compound; space group; system; functional; remark; result
rhombohedral Al₅Mo; R-3c, No. 167; defect pair of nitrogen in an interstitial position and a missing aluminum atom, vacancy on the 12c Al site, in a hole beside the vacant site; LAK + defect scattering theory; "not checked against measurements; probably only metastable against splitting into two defects"; residual resistivity in the dilute limit (averaged over directions) 28.1 μΩ cm per at.%
fluorinated monoclinic HfO2(001), with 7.6 bridging F per nm²; -; recoil ejection of O from the surface, kick 50° from the outward normal at a random open azimuth to the O atom, which has 2 O-Hf bonds to the surface and lies 0.21 Å below the highest atom, 1.06 nm² cell at 0 K; PBEsol on r2SCAN geometries; not checked against measurements; frozen-atom removal energy (to take neutral O far away with every atom frozen) 10.14 eV
TiN(111) slab capped by a complete layer of NH in place of the next N plane; -; "O atom (bonded to Ru, and to Ti of the surface; one of 2 alike) of intact adsorbed RuO4, coverage 1.08 × 10¹⁴ cm⁻²"; PBEsol ΔSCF on r2SCAN+rVV10 geometries; "its lab check passed, but had no case like this; an idealized termination; a bond of the surface opens"; core-level O 1s binding energy (from the Fermi level, calibrated to one measured line) 529.86 eV
atomic N adsorbed on bare α-Al2O3(1-102); -; coverage 0.82 per nm²; RPBE-D3//r2SCAN+rVV10; not checked against measurements; "adsorption energy (negative if bound) -1.02 eV; adsorption energy (against half a free N2 molecule) 4.04 eV"
In-Zn-O in the amorphous phase (In:Zn at. ratio 5:1); -; "O atom (bonded to 4 In; 3.05 Å from the defect) at an O vacancy (charge 0; the missing O was bonded to 3 In; nearest metals In at 1.6 Å, In at 1.7 Å, In at 2.0 Å and In at 3.8 Å)"; LAK on r2SCAN geometries; "such values missed their lab check; a learned potential made the glass"; quadrupole coupling C_Q of ¹⁷O 1.55 MHz
H₂O₂-induced oxidation in water of the Ge–S linkage in a GeH₂(OH)–SGeH₃ cluster representing GeS₂; -; 3 additional explicit water molecules, 1 M etchant, stepwise oxidation; ωB97M-V/SMD//B3LYP-D4; "this method missed its lab check; B3LYP-D4 and ωB97M-V disagree, so the saddle may be misplaced; probably too high, as this functional overestimates saddles with a long O-O bond"; "zero-point part of the Gibbs energy barrier at 25 °C -1.9 kJ/mol; thermal enthalpy part of the Gibbs energy barrier at 25 °C 0.1 kJ/mol"
tmeda adsorbed on Si-terminated NiSi2(111) precovered with 15.6 Ni per nm²; -; 1.15 nm² cell, tmeda: tetramethylethylenediamine; RPBE//rev-vdW-DF2; the same calculation in rev-vdW-DF2 missed its lab check on clean surfaces; "adsorption energy (negative if bound) -0.38 eV; change in adsorption energy from the clean surface (positive if weaker) -0.55 eV"
amorphous Ga-Zn oxide (Ga:Zn = 2:1); -; "O atom (bonded to 2 Ga and 1 Zn; 3.07 Å from the defect) (the lower in coupling of 2 such) at an O vacancy (charge +2; the missing O was bonded to 2 Ga and 1 Zn; nearest metals Ga at 2.3 Å, Zn at 2.3 Å, Ga at 2.4 Å, Ga at 3.1 Å and Ga at 3.4 Å)"; LAK on r2SCAN geometries; "such values missed their lab check; a learned potential made the glass"; quadrupole coupling C_Q of ¹⁷O 4.05 MHz
β-Si3N4; P63/m; V on Si's site, charge -1, 2 unpaired electrons; PBEsol (partly with r2SCAN force constants) + T-matrix; "not checked against measurements; the defect's scattering is probably a little low; a charged defect's resonance can depend on the cell's size; leaves out scattering by the defect's spin or reorientation; this method makes the pure crystal's conductivity far too high"; lowest resonant phonon-scattering frequency (sharp or broad, from the scattering phase shifts) 4.3 THz
the sublimation Zn4(C5H9O)4(Et)4(s) → Zn4(C5H9O)4(Et)4(g) (C5H9O has SMILES [O-]CC1CCC1); -; molecular crystal, space group I41/a, 2 formula units per primitive cell; rev-vdW-DF2; this method missed its lab check on differences between like compounds; change in zero-point energy on sublimation -4.7 kJ/mol
amorphous InGaZnO_x (In/Ga/Zn molar ratio 3/2/1); -; "O atom (bonded to 1 In and 2 Ga; 2.27 Å from the defect) at interstitial H (charge +1; as a hydroxyl; nearest metals Ga at 2.4 Å, Zn at 2.5 Å, Ga at 2.8 Å, Zn at 2.9 Å and Ga at 3.1 Å)"; HSE06 on r2SCAN geometries; "such values missed their lab check; a learned potential made the glass"; quadrupole coupling C_Q of ¹⁷O 4.65 MHz
bare MgO(100) slab; -; recoil ejection of Mg from the surface, single trajectory, 18.21 eV given to the Mg 0.04 Å lower than the top atom of the slab (5 Mg-O bonds to the surface), directed 50° off the outward normal along a random unobstructed azimuth, 1.41 nm² lateral cell, 0 K; r2SCAN molecular dynamics; -; "gain in potential energy (at 60.93 fs) 13.18 eV; gain in potential energy (at 80.39 fs) 13.72 eV; gain in potential energy (at 106.52 fs) 14.41 eV"
densified non-crystalline SiO₂; -; reaction Si-O + H2 → Si-H + H-O of one molecule with one Si-O bond, representative scissile bond of 1.63 Å, attacked Si center 4-fold coordinated by O, departing O 2-fold by Si with a bond angle of 131°; rev-vdW-DF2 on r2SCAN+rVV10 geometries; "the same calculation in r2SCAN+rVV10 missed its lab check on reaction energies; the glass is a bond-switching model"; reaction energy (from the free gas and the empty glass, negative if favourable) 1.73 eV
the aqueous oxidation of the Ge-Si bond of GeH2(SiH3)-SiH3 (a cluster model of SiGe) by H2O2; -; 2 further explicit waters, etchant at 1 mol/L, multistep oxidation; ωB97M-V/C-PCM//B3LYP-D4; "this method missed its lab check; ωB97M-V's barriers for Ge and SiGe are far above those from measured etch rates"; "Gibbs energy barrier at 25 °C (largest rise from the reactants or any minimum reached first) 147.9 kJ/mol; log10 of the Eyring rate per bond in s⁻¹ (25 °C, 1 mol/L of etchant) -13.1"
In-Zn-O in the amorphous phase (In:Zn at. ratio 1:5); -; "O atom (bonded to 1 In and 3 Zn; 3.62 Å from the defect) at an O vacancy (charge +2; the missing O was bonded to 1 In and 3 Zn; nearest metals Zn at 2.2 Å, In at 2.3 Å, Zn at 2.3 Å, Zn at 2.5 Å and Zn at 3.3 Å)"; HSE06 on r2SCAN geometries; "such values missed their lab check; a learned potential made the glass"; quadrupole coupling C_Q of ¹⁷O 3.64 MHz
the reaction Ru(C6H6)(chd)* → Ru(C6H6)* + chd* on Ru(0001) precovered with 7.5 CO per nm²; -; 1.59 nm² cell, chd: 1,3-cyclohexadiene; optB88-vdW//rev-vdW-DF2; "the same calculation in rev-vdW-DF2 missed its lab check on clean surfaces' barriers; the barrier may be too high, as the path starts above the reactants' lowest state; the path may rise further; only an estimate, as no saddle converged"; activation barrier from the adsorbed reactant 2.16 eV